Calculated properties

r²SCAN+D4 predicts that monoclinic HLaO3Se (space group #11) has a lowest optical phonon at the zone centre (negative if imaginary) of 35.64 cm⁻¹, a mean electronic relative permittivity of 3.178 and a long-wavelength refractive index (mean over directions) of 1.783.
MACE-MPA-0+D3(BJ) (machine-learned potential) gives monoclinic Hf2SSe5Zr (space group #8) a lowest optical phonon at the zone centre (negative if imaginary) of 53.67 cm⁻¹.
PET-OMat-S (machine-learned potential) predicts that rhombohedral Ba2AgAs (barium silver arsenide) (space group #160) has a lowest optical phonon at the zone centre (negative if imaginary) of 47.63 cm⁻¹.
MACE-MPA-0 (machine-learned potential) gives rhombohedral NaIrS2 (sodium iridium sulfide) (space group #166) a lowest optical phonon at the zone centre (negative if imaginary) of -65.09 cm⁻¹.
DFT (LDA) gives trigonal Ge2SSe2Te (space group #156) a lowest optical phonon at the zone centre (negative if imaginary) of 35.25 cm⁻¹.
DFT (LDA) predicts that rhombohedral Pb2CdSnTe4 (lead cadmium tin telluride) (space group #166) has a lowest optical phonon at the zone centre (negative if imaginary) of 42.88 cm⁻¹.
DFT-PBEsol predicts that tetragonal Sc-Co-In compound Sc3CoIn2 (space group #123) has a lowest optical phonon at the zone centre (negative if imaginary) of 75.25 cm⁻¹.
DFT-HSE06 gives Co2Sn2Ge (space group P-3m1) a lowest optical phonon at the zone centre (negative if imaginary) of 78.93 cm⁻¹.
DFT-HSE06 predicts that rhombohedral MgCd2Zn2O5 (magnesium cadmium zinc oxide) (space group #160) (+1% (10-10) biaxial strain) has a lowest optical phonon at the zone centre (negative if imaginary) of 38.09 cm⁻¹.
DFT-PBEsol predicts that monoclinic Cd4Mg2S3Se3 (space group #8) has a lowest optical phonon at the zone centre (negative if imaginary) of 49.42 cm⁻¹.
rVV10 predicts that hexagonal CeCl2H (space group #194) has a lowest optical phonon at the zone centre (negative if imaginary) of 27.16 cm⁻¹.
BEEF-vdW predicts that tetragonal LaPdP (lanthanum palladium phosphide) (space group #109) has a lowest optical phonon at the zone centre (negative if imaginary) of 60.43 cm⁻¹.